{"formula": "clean Rh(111)", "case": "ordered monolayer of the alcohol C4H10O (R-OH → RO* + ½ H2, R = butyl), Γ = 4.02 molecules nm⁻², 1/cell", "xc": "optB88-vdW on rev-vdW-DF2 geometries", "remark": "this kind of calculation missed its lab check; such changes were mostly too negative; noisy by about 0.05 eV", "change in work function on coating [eV]": -2.01}
{"formula": "α-Al2O3 (0001) (hydroxylated, bridging OH: 15.3 nm⁻²)", "case": "C atom (in a molecule with no bond to the surface; bonded to 2 H, N and C) of intact adsorbed (3-aminopropyl)triethoxysilane, at a coverage of 0.73/nm²", "xc": "r2SCAN on r2SCAN+rVV10 geometries", "Bader charge of C (ground state) [e]": 0.40, "Bader charge of C (with the core hole, counting its charge) [e]": -0.73, "adsorbate's gain of Bader electrons with the core hole (which overstates the charge transfer)": 0.08}
{"formula": "aqueous cleavage of the Si-O bond of Si(NH2)3-OSiH3 (a cluster model of silicon oxynitride) by HO2⁻ (keeping its O-O bond)", "case": "with 3 extra explicit water molecules and 1 M etchant, via an associative route", "xc": "ωB97M-V/SMD//B3LYP-D4", "remark": "this method missed its lab check; probably overstates the barrier, as another protonated group would leave first", "Gibbs energy barrier at 25 °C (largest rise from the reactants or any minimum reached first) [kJ/mol]": 67.3, "log10 of the Eyring rate per bond in s⁻¹ (25 °C, 1 mol/L of etchant)": 1.0, "log10 of the second-order Eyring rate constant per bond in L mol⁻¹ s⁻¹ (25 °C, dilute limit)": 3.2}
{"formula": "Ge-Ge bond-breaking attack of OH⁻(aq) on the Ge(GeH3)(OH)F-GeH3 cluster model of germanium", "case": "with 3 extra explicit water molecules and 1 M etchant, via an associative route", "xc": "LC-ωPBE-D3(BJ)/SMD//B3LYP-D4", "remark": "this method missed its lab check; the change with temperature is unreliable; ωB97M-V's barriers for Ge and SiGe are far above those from measured etch rates", "log10 of the Eyring rate per bond in s⁻¹ (80 °C, 1 mol/L of etchant)": -0.2}
{"formula": "reaction acac* → CH3CCHC(CH3)O* + O* on Al/Cu-terminated θ-CuAl2(101)", "case": "acac: acetylacetonate", "xc": "harmonic transition-state theory on RPBE//rev-vdW-DF2", "remark": "the surface itself rearranges", "log10 of the backward rate constant in s⁻¹ (300 °C, per site at unit coverages)": 5.5}
{"formula": "hydrogen interstitial near the heterointerface of an amorphous Y2O3 film on amorphous SiO2", "case": "3.9 Å from interface 1 in a-SiO2, bonded to 1 O for q = +1 and to 1 Si for q = -1", "xc": "HSE06", "remark": "one site in one model; its depth differs with its charge; this method missed its lab check", "transition level above valence band of amorphous Y2O3 (+1/-1) [eV]": 3.04, "transition level below conduction band of amorphous Y2O3 (+1/-1) [eV]": 2.12, "transition level above valence band of amorphous SiO2 (+1/-1) [eV]": 4.46, "transition level below conduction band of amorphous SiO2 (+1/-1) [eV]": 3.01}
{"formula": "α-quartz GeO2", "sg": "P3121", "case": "Al on Ge's site next to N on O's site, charge 0, spin 1, about C1 symmetry, nucleus: Ge with 3 O at 1.73 Å and 1 N at 1.88 Å, 1.88 Å from the atom with the most spin", "xc": "DD-PBE0 on HSE06 geometries", "quadrupole coupling eQVzz/h of ⁷³Ge [MHz]": -24.7, "net spin on the atom (in its Voronoi cell) [electrons]": -0.001}
{"formula": "interstitial H near the interface of amorphous Al2O3 on ZnO(11-20)", "case": "0.8 Å into the ZnO from interface 1, bonded to 1 O at charge +1, bonded to 2 Zn at charge -1", "xc": "r2SCAN", "remark": "one site in one model; one charge is only metastable; not converged with the cell's size; its depth differs with its charge; the same calculation in HSE06 missed its lab check", "transition level above valence band of ZnO (+1/0) [eV]": 3.93, "transition level above valence band of ZnO (+1/-1) [eV]": 2.20}
{"formula": "wurtzite GaN", "sg": "P63mc", "case": "P on N's site next to interstitial N, charge 0, spin 1/2, about Cs symmetry, nucleus: Ga with 3 N at 1.92 to 1.93 Å and 1 P at 2.17 Å, 2.17 Å from the atom with the most spin", "xc": "HSE06", "remark": "the isotropic part lacks core polarization", "principal ⁶⁹Ga hyperfine value (smallest in size) [MHz]": -56.4, "principal ⁶⁹Ga hyperfine value (middle in size) [MHz]": -57.4, "principal ⁶⁹Ga hyperfine value (largest in size) [MHz]": -68.8}
{"formula": "transition state of the gas-phase ligand exchange Mo(N(CH3)2)4 + Si2H6 → MoH(N(CH3)2)3 + CH3N(CH3)SiH2SiH3", "case": "singlet PES", "xc": "ωB97X-D3(BJ)", "Mo-N distance (breaking bond) [Å]": 2.12, "Mo-N Mayer bond order (breaking bond)": 0.53, "Si-H distance (breaking bond) [Å]": 1.62, "Si-H Mayer bond order (breaking bond)": 0.52, "Mo-H distance (forming bond) [Å]": 1.88, "Mo-H Mayer bond order (forming bond)": 0.35}
{"formula": "rutile SnO2", "case": "substitutional Pt on the Sn site, N↑ − N↓ equivalent to 1 μB at q = +1 and 0 μB at q = 0", "xc": "DD-r2SCAN", "mass-weighted displacement ΔQ between the charge states (+1/0) [amu^½ Å]": 1.21, "largest displacement of an atom between the charge states (+1/0) [Å]": 0.08}
{"formula": "gaseous SeH(NHtBu)", "case": "name: (tert-butylamido)hydridoselenium", "xc": "ωB97X-D3(BJ)", "Se-H distance (center to ligand) [Å]": 1.481, "Se-N distance [Å]": 1.831, "H-Se-N angle [degrees]": 101}
{"formula": "orthorhombic Sb2Se3", "sg": "Pnma", "case": "N at an interstitial site", "xc": "r2SCAN+rVV10", "distance from the N atom to its nearest neighbour, Se (charge +3) [Å]": 1.86, "distance from the N atom to its nearest neighbour, Se (charge -1) [Å]": 1.88, "distance from the N atom to its nearest neighbour, Sb (charge -3) [Å]": 2.07}
{"formula": "tetragonal (P42/nmc) HfO2 with Ca on 3.12% of the cation sites and Ta on 6.25% of the cation sites", "case": "stress-free, one quasi-random Hf29Ta2CaO64 cell", "xc": "LDA", "remark": "not checked against measurements; the tetragonal cell is distorted, and is tetragonal only on average", "mean optical permittivity": 5.23}
{"formula": "5-layer MoS2 slab with the stacking sequence AbA-BcB-AbA-BaB-AbA", "case": "atomic planes listed from the bottom, A/B/C for anions and a/b/c for cations", "xc": "rev-vdW-DF2", "remark": "not checked against measurements; this method probably binds layers somewhat too strongly", "interlayer binding energy (per interface) [meV/Å²]": 22.72}
{"formula": "alpha-quartz SiO2", "sg": "P3221", "case": "defect pair of substitutional Al on the Si site and Li at an interstitial site, lowest-energy structure taken separately for each charge", "xc": "HSEsol", "remark": "not checked against measurements", "transition level above valence band (+1/0) [eV]": 0.24, "pressure coefficient of the transition level's height above the valence band (+1/0) [meV/GPa]": 17, "pressure coefficient of the transition level's depth below the conduction band (+1/0) [meV/GPa]": 87}
{"formula": "(111)-oriented SrTiO3/CaZrO3 perovskite superlattice", "case": "2/2 cation-layer sequence, fully relaxed, R3 symmetry, pseudocubic axes in ascending order a ≤ b ≤ c", "xc": "r2SCAN+rVV10", "remark": "this method missed its lab check; the cell is polar, so this may be a frozen ferroelectric's response; omits the quantum motion that keeps real SrTiO3 non-polar", "soft-mode frequency along a [cm-1]": 192, "soft-mode frequency along c [cm-1]": 192, "soft-mode share of the ionic permittivity along a": 0.13, "soft-mode share of the ionic permittivity along c": 0.13}
{"formula": "Si(111), with one Cl on each top Si atom", "case": "C atom (in CH3; bonded to 3 H, and to Si of the surface) of reacted AlMe2(OiPr) (split into C4H10AlClO (with Cl from the slab, with no bond to the surface) and CH3 (on Si)), coverage 0.87 per nm²", "xc": "r2SCAN+rVV10", "remark": "other products may be lower", "bond length C-H [Å]": 1.09, "bond length C-Si (to the surface) [Å]": 1.88, "height above the adsorbate-free surface's top heavy atom [Å]": -0.1}
{"formula": "Ti2AlC", "sg": "P63/mmc", "case": "Mn+1AXn (MAX) phase, pulled along [2-1-10], remaining stress components fully relaxed", "xc": "PBEsol", "true tensile stress (at 1% tensile strain) [GPa]": 2.88, "true tensile stress (at 2.5% tensile strain) [GPa]": 6.91, "true tensile stress (at 5% tensile strain) [GPa]": 13.0, "true tensile stress (at 7.5% tensile strain) [GPa]": 18.2, "true tensile stress (at 10% tensile strain) [GPa]": 22.7, "true tensile stress (at 12.5% tensile strain) [GPa]": 26.4}
{"formula": "aqueous ligand substitution [NbO(OH)3(H2O)2] + H⁺ + Br⁻ → [NbOBr(OH)2(H2O)2] + H2O", "xc": "ωB97M-V/SMD//B3LYP-D4 with 12 explicit outer waters plus a DLPNO-CCSD(T) correction found without them", "remark": "not checked against measurements, and ωB97M-V/SMD's mean absolute error on binding constants is 2.5 log units", "log10 of the equilibrium constant at 25 °C": 1.3}
{"formula": "zincblende Ge0.5Si0.5", "case": "substitutional Ir on the Ge site, ordered model, charge q = 0, spin moment 1 μB per defect, n_def = 1×10²⁰ cm⁻³", "xc": "PBEsol (partly with r2SCAN force constants) + T-matrix and Boltzmann transport", "remark": "the same calculation in r2SCAN missed its lab check; leaves out scattering by the defect's spin or reorientation; from a small supercell, whose images affect the defect strongly; the real, disordered material conducts heat much less well", "lattice thermal conductivity at 200 K [W/(m K)]": 41.7, "lattice thermal conductivity at 400 K [W/(m K)]": 25.7, "lattice thermal conductivity at 600 K [W/(m K)]": 19.5}
{"formula": "SiO2/4H-SiC(1-100) interface with one nearby C atom replaced by Si", "case": "distance to interface 2 = 0.2 Å, in a-SiO2, nearest neighbors 1 × O, 3 × Si", "xc": "HSE06", "remark": "one site in one model; its depth differs with its charge", "net spin moment (charge state +1) [μB]": 1, "length of the Si atom's shortest bond, to C (charge state +1) [Å]": 1.843, "intrinsic atomic orbital (IAO) charge of the Si atom (charge state +1) [e]": 0.85, "largest Hirshfeld spin of one atom, on Si (charge state +1) [μB]": 0.22}
{"formula": "single Fe adatom on suspended graphene with a tetravacancy made by removing one C atom and its three neighbours, each of its 6 edge atoms terminated by one H", "case": "at the energy maximum along the penetration reaction coordinate", "xc": "r2SCAN+rVV10", "distance from the sheet's mid-plane [Å]": 0.45, "Hirshfeld moment of Fe [μB]": 2.41, "shortest Fe-H distance [Å]": 1.91}
{"formula": "cobalt on Sc sites in the Al3Sc(111) / N-terminated WC-type TaN(0001) coincidence interface", "case": "1 solute per 0.87 nm², 1:4 surface unit cell match, twist angle 0°, TaN strain -1.6% and -1.6%", "xc": "PBEsol", "remark": "not checked against measurements; an idealized interface, with no sites tried inside the TaN; the solute relaxes over 1 Å off that site", "segregation energy from a substitutional site in bulk Al3Sc (negative if bound) (most stable site) [eV]": -0.62}
{"formula": "monoclinic ZrO2", "sg": "P21/c", "case": "defect pair of substitutional Ca on the Zr site and substitutional Ta on the Zr site, charge -2, spin 1/2, about C1 symmetry, nucleus: Ta with 7 O at 1.97 to 2.25 Å, part of the defect and with the most spin", "xc": "DD-PBE0 on HSE06 geometries", "net spin on the atom (in its Voronoi cell) [electrons]": 0.619}
{"formula": "sphalerite (ZnS)", "case": "antisite S on the Zn sublattice, charge 0, C3v symmetry, atom: the defect's S, with 3 S as neighbours", "xc": "r2SCAN", "remark": "the structure may be metastable in r2SCAN; the structure changed as it relaxed; may depend on the cell's size and k-points", "on-site force constant (stiffest axis, with all other atoms held) [eV/Å²]": 7.55, "on-site force constant (middle axis, with all other atoms held) [eV/Å²]": 4.17, "on-site force constant (softest axis, with all other atoms held) [eV/Å²]": 4.13}
{"formula": "near-interface H interstitial at coherently strained Al0.25Ga0.75As on GaAs(001)", "case": "7.0 Å into the GaAs from interface 2, bonded to 1 As + 1 Ga at charge +1, bonded to 1 Ga at charge -1, Fermi level at the VBM of GaAs, against H2 molecules", "xc": "HISS", "remark": "one site in one model; its depth differs with its charge; not checked against measurements", "formation energy (charge -1) [eV]": 2.70}
{"formula": "gaseous TaF3Cl", "case": "name: chlorotrifluorotantalum", "xc": "G0W0@ωB97X-D3(BJ)//ωB97X-D3(BJ)", "remark": "not checked against measurements", "binding energy of occupied level 7 (counted from the highest, with levels of like energy grouped) [eV]": 16.1, "binding energy of occupied level 8 (counted from the highest, with levels of like energy grouped) [eV]": 16.5, "binding energy of occupied level 9 (counted from the highest, with levels of like energy grouped) [eV]": 16.9, "binding energy of occupied level 10 (counted from the highest, with levels of like energy grouped) [eV]": 17.5, "binding energy of occupied level 11 (counted from the highest, with levels of like energy grouped) [eV]": 25.3, "binding energy of occupied level 12 (counted from the highest, with levels of like energy grouped) [eV]": 36.4}
{"formula": "GaSb", "sg": "F-43m", "case": "[111] tensile deformation with full transverse and shear relaxation", "xc": "r2SCAN", "remark": "not checked against measurements; in r2SCAN an instability sets in before the peak", "engineering tensile strain at the peak stress [%]": 16}
{"formula": "hexagonal La2O3", "sg": "P-3m1", "case": "Si on La's site, net spin 1 μB at charge 0 and 0 μB at charge -1, in a metastable form at charge 0", "xc": "HSE06", "remark": "one charge is never the lowest (negative U)", "mass-weighted displacement ΔQ between the charge states (0/-1) [amu^½ Å]": 3.06, "largest displacement of an atom between the charge states (0/-1) [Å]": 0.30}
{"formula": "the gas-phase protolysis MoO2(OH)Cl + H2O → MoO2(OH)2 + HCl", "xc": "ωB97X-D3(BJ)", "activation entropy at 298 K and 1 bar (from separated reactants, singlet path) [J/(mol K)]": -154.2, "zero-point contribution to the activation enthalpy (from separated reactants, singlet path) [kJ/mol]": -4.6}
{"formula": "diamond-cubic Ge", "sg": "Fd-3m", "case": "C on Ge's site next to P on Ge's site, at the measured lattice, charge -1, C3v symmetry, local vibrational mode: the highest of 2, 2-fold degenerate", "xc": "r2SCAN", "share of the mode's kinetic energy (on the defect's C)": 0.93, "share of the mode's kinetic energy (on a Ge 1.95 Å from the defect's C, the highest in share of 3 such)": 0.02, "share of the mode's kinetic energy (on a Ge 1.95 Å from the defect's C, the 2nd highest in share of 3 such)": 0.02, "share of the mode's kinetic energy (on a Ge 1.95 Å from the defect's C, the 3rd highest in share of 3 such)": 0.02}